We ran TASK on r2SCAN+rVV10 geometries on a shorted capacitor of wurtzite Al0.67Sc0.33N (0001) between Nb-ended NbN(111) electrodes (8 cation planes thick, ordered alloy with zigzag chains of the rarer cation, rock-salt NbN strained to fit the film, abrupt single-domain model) (remark: the same calculation in HSE06 missed its lab check; the electrode is strained by up to 5.0%) and found that its Φ_n (P pointing away from the interface) is 1.27 eV, its electron Schottky barrier height with polarization pointing toward the interface is 0.63 eV, its hole Schottky barrier height with polarization pointing away from the interface is 2.48 eV and its Φ_p (P pointing toward the interface) is 3.13 eV. We ran TASK on r2SCAN+rVV10 geometries on a w-Al0.67Sc0.33N(0001) capacitor (Mo(110) electrodes, shorted, V = 0) (8 cation planes thick, ordered alloy with zigzag chains of the rarer cation, bcc Mo strained to fit the film, abrupt single-domain model, with 1 N added for each outermost cation at its top interface, polarized away from the top interface) (remark: the same calculation in HSE06 missed its lab check; an electrode reconstructed) and found that its Φ_n (P pointing away from the interface) is 2.61 eV, its electron Schottky barrier height with polarization pointing toward the interface is 1.68 eV, its hole Schottky barrier height with polarization pointing away from the interface is 1.19 eV and its Φ_p (P pointing toward the interface) is 2.11 eV. We ran PBEsol on r2SCAN+rVV10 geometries on a shorted capacitor of polar (Pca21) Hf0.5Zr0.5O2 (001) between Mo(110) electrodes (8 cation planes thick, ordered alloy, bcc Mo strained to fit the film, abrupt single-domain model, polarization counted from cubic fluorite, with Y in place of all the outermost cations and 1/2 O removed for each outermost cation at its top interface, polarized away from the top interface) (remark: the same calculation in HSE06 missed its lab check) and found that its Φ_n (P pointing away from the interface) is 2.69 eV, its electron Schottky barrier height with polarization pointing toward the interface is 1.12 eV, its hole Schottky barrier height with polarization pointing away from the interface is 1.32 eV and its Φ_p (P pointing toward the interface) is 2.89 eV. When a w-Al0.67Sc0.33N(0001) capacitor (Al(111) electrodes, shorted, V = 0) (8 cation planes thick, ordered alloy with zigzag chains of the rarer cation, fcc Al strained to fit the film, abrupt single-domain model, with 1/3 N added for each outermost cation at its top interface, polarized away from the top interface) is calculated with r2SCAN+rVV10 (remark: the same calculation in HSE06 missed its lab check; an electrode reconstructed), the Φ_n (P pointing away from the interface) is 0.84 eV, the electron Schottky barrier height with polarization pointing toward the interface is 1.14 eV, the hole Schottky barrier height with polarization pointing away from the interface is 2.52 eV and the Φ_p (P pointing toward the interface) is 2.22 eV. We ran HSE06 band edges on the r2SCAN+rVV10 line-up on an MFM capacitor at V = 0 (film: Pca21 Hf0.5Zr0.5O2 (001), both electrodes: W (110)) (8 cation planes thick, ordered alloy, at +1% biaxial strain, bcc W strained to fit the film, abrupt single-domain model, polarization counted from cubic fluorite) (remark: this method missed its lab check) and found that its Φ_n (P pointing away from the interface) is 2.02 eV, its electron Schottky barrier height with polarization pointing toward the interface is 2.32 eV, its hole Schottky barrier height with polarization pointing away from the interface is 3.73 eV and its Φ_p (P pointing toward the interface) is 3.42 eV. When a capacitor at V = 0 (film: wurtzite GaN (0001), both electrodes: ZrN (111) with Zr termination) (8 cation planes thick, rock-salt ZrN strained to fit the film, abrupt single-domain model) is calculated with r2SCAN+rVV10 (remark: the same calculation in HSE06 missed its lab check; carriers spilled into the film in r2SCAN+rVV10, so barriers and fields reflect a pinned band edge, not the interface; in GaN, electron barriers came out too high and hole barriers too low), the Φ_n (P pointing away from the interface) is -1.00 eV, the electron Schottky barrier height with polarization pointing toward the interface is 0.85 eV, the hole Schottky barrier height with polarization pointing away from the interface is 3.28 eV and the Φ_p (P pointing toward the interface) is 1.43 eV. We ran LDA on r2SCAN+rVV10 geometries on a capacitor at V = 0 (film: wurtzite AlN (0001), both electrodes: CoAl (001) with Al termination) (8 cation planes thick, CsCl-type CoAl strained to fit the film, abrupt single-domain model) (remark: the same calculation in HSE06 missed its lab check) and found that its Φ_n (P pointing away from the interface) is 1.45 eV, its electron Schottky barrier height with polarization pointing toward the interface is 2.48 eV, its hole Schottky barrier height with polarization pointing away from the interface is 2.90 eV and its Φ_p (P pointing toward the interface) is 1.87 eV. When a shorted capacitor of wurtzite AlN (0001) between RuO2-ended SrRuO3(001) electrodes (8 cation planes thick, cubic perovskite SrRuO3 strained to fit the film, single domain) is calculated with spin-polarized r2SCAN+rVV10 on geometries relaxed without spin (remark: the same calculation in HSE06 missed its lab check; an electrode reconstructed; an interface reacted; sensitive to spin), the Φ_n (P pointing away from the interface) is 3.18 eV, the electron Schottky barrier height with polarization pointing toward the interface is 2.25 eV, the hole Schottky barrier height with polarization pointing away from the interface is 1.72 eV and the Φ_p (P pointing toward the interface) is 2.65 eV. We ran PBEsol with a finer k-mesh on r2SCAN+rVV10 geometries on a capacitor at V = 0 (film: wurtzite GaN (0001), both electrodes: TaC (111) with Ta termination) (8 cation planes thick, rock-salt TaC strained to fit the film, single domain) (remark: the same calculation in HSE06 missed its lab check; an interface reacted; a band edge is near the Fermi level in r2SCAN+rVV10, so carriers may spill into the film; in GaN, electron barriers came out too high and hole barriers too low) and found that its Φ_n (P pointing away from the interface) is 0.35 eV, its electron Schottky barrier height with polarization pointing toward the interface is -0.06 eV, its hole Schottky barrier height with polarization pointing away from the interface is 1.57 eV and its Φ_p (P pointing toward the interface) is 1.99 eV. We ran r2SCAN+rVV10 on a shorted capacitor of tetragonal (P4mm) PbTiO3 (001) between Ir(001) electrodes (17 cation planes thick, ending in TiO2, fcc Ir strained to fit the film, abrupt single-domain model) (remark: the same calculation in HSE06 missed its lab check; carriers spilled into the film in r2SCAN+rVV10, so barriers and fields reflect a pinned band edge, not the interface) and found that its Φ_n (P pointing away from the interface) is 0.50 eV, its electron Schottky barrier height with polarization pointing toward the interface is -0.39 eV, its hole Schottky barrier height with polarization pointing away from the interface is 1.50 eV and its Φ_p (P pointing toward the interface) is 2.39 eV. When a shorted capacitor of tetragonal (P4mm) KNbO3 (001) between MoO2-ended SrMoO3(001) electrodes (17 cation planes thick, ending in KO, cubic perovskite SrMoO3 strained to fit the film, abrupt single-domain model) is calculated with spin-polarized r2SCAN+rVV10 on geometries relaxed without spin (remark: the same calculation in HSE06 missed its lab check; sensitive to the k-mesh; carriers spilled into the film in r2SCAN+rVV10, so barriers and fields reflect a pinned band edge, not the interface), the Φ_n (P pointing away from the interface) is 0.06 eV, the electron Schottky barrier height with polarization pointing toward the interface is -0.46 eV, the hole Schottky barrier height with polarization pointing away from the interface is 1.92 eV and the Φ_p (P pointing toward the interface) is 2.43 eV. We ran PBEsol on r2SCAN+rVV10 geometries on a metal-ferroelectric-metal stack of (111)-oriented Pca2_1 HfO2 and N-terminated VN(111) at zero bias (6 cation planes thick, rock-salt VN strained to fit the film, abrupt single-domain model, polarization counted from cubic fluorite) (remark: the same calculation in HSE06 missed its lab check; the electrode is strained by up to 7.3%; an electrode reconstructed; sensitive to the k-mesh; sensitive to spin) and found that its Φ_n (P pointing away from the interface) is 1.44 eV, its electron Schottky barrier height with polarization pointing toward the interface is 1.57 eV, its hole Schottky barrier height with polarization pointing away from the interface is 2.94 eV and its Φ_p (P pointing toward the interface) is 2.81 eV.